Simulation summary

compound & symmetry & functional & remark & result \\
\hline
zircon-type HoCrO$_4$ & - & r2SCAN+U & 4f moments left out & max. atomic moment 0.80 μ_B; magnetization 0.15 T; magnetic energy difference ΔE = E$_{other}$ − E$_{FM}$ (lowest-energy other order) 5 meV per magnetic atom \\
Nb$_2$PdTe$_6$ & P-31m, no. 162 & r2SCAN+rVV10 & the magnetic order is undecided & max. atomic moment 0.49 μ_B; magnetization 0.06 T; absolute DOS spin polarization at E$_F$ 32 %; magnetic energy difference ΔE = E$_{other}$ − E$_{FM}$ (lowest-energy other order) 1 meV per magnetic atom \\
TcSi$_{23}$O$_{48}$ & P1, no. 1 & r2SCAN meta-GGA & the magnetic order is undecided & max. atomic moment 1.45 μ_B; magnetization 0.02 T; magnetic energy difference ΔE = E$_{other}$ − E$_{FM}$ (lowest-energy other order) 0.0 meV per magnetic atom \\
Ni2Pd & I41/amd & r2SCAN meta-GGA & - & max. atomic moment 0.95 μ_B; magnetization 0.64 T; absolute DOS spin polarization at E$_F$ 78 %; magnetic energy difference ΔE = E$_{other}$ − E$_{FM}$ (lowest-energy other order) 44 meV per magnetic atom \\
PaSc$_3$ & P-6m2, no. 187 & DFT (PBEsol) & the magnetic order is undecided & max. atomic moment 0.28 μ_B; magnetization 0.08 T; absolute DOS spin polarization at E$_F$ 4 %; magnetic energy difference ΔE = E$_{other}$ − E$_{FM}$ (lowest-energy other order) 2 meV per magnetic atom \\
Pu$_2$Ni$_3$Si & P6$_3$/mmc, no. 194 & r2SCAN meta-GGA & - & max. atomic moment 4.53 μ_B; magnetization 0.00 T; absolute DOS spin polarization at E$_F$ 0.00 %; magnetic energy difference ΔE = E$_{other}$ − E$_{FM}$ (lowest-energy other order) -48 meV per magnetic atom \\
LiCr$_3$O$_8$ & Pnnm, no. 58 & HSE06 hybrid DFT & - & max. atomic moment 2.42 μ_B; magnetization 0.00 T; magnetic energy difference ΔE = E$_{other}$ − E$_{FM}$ (lowest-energy other order) -10 meV per magnetic atom \\
MnTeO$_3$ & Pnma, no. 62 & r2SCAN+U & - & max. atomic moment 4.26 μ_B; magnetization 0.00 T; magnetic energy difference ΔE = E$_{other}$ − E$_{FM}$ (lowest-energy other order) -18 meV per magnetic atom \\
Pt7Sn8MoS8 & P1 & r2SCAN meta-GGA & - & max. atomic moment 1.11 μ_B; magnetization 0.00 T; magnetic energy difference ΔE = E$_{other}$ − E$_{FM}$ (lowest-energy other order) -20 meV per magnetic atom \\
Os$_3$Ir & Fm-3m, no. 225 & r2SCAN meta-GGA & - & max. atomic moment 0.66 μ_B; magnetization 0.11 T; absolute DOS spin polarization at E$_F$ 53 %; magnetic energy difference ΔE = E$_{other}$ − E$_{FM}$ (lowest-energy other order) 20 meV per magnetic atom \\
PdCrTe$_4$ & P2/m, no. 10 & r2SCAN+rVV10 & - & max. atomic moment 3.03 μ_B; magnetization 0.00 T; absolute DOS spin polarization at E$_F$ 0.00 %; magnetic energy difference ΔE = E$_{other}$ − E$_{FM}$ (lowest-energy other order) -25 meV per magnetic atom \\
Y$_2$Co$_2$Al & Immm, no. 71 & r2SCAN meta-GGA & the magnetic order is undecided & max. atomic moment 1.49 μ_B; magnetization 0.28 T; absolute DOS spin polarization at E$_F$ 19 %; magnetic energy difference ΔE = E$_{other}$ − E$_{FM}$ (lowest-energy other order) 3 meV per magnetic atom \\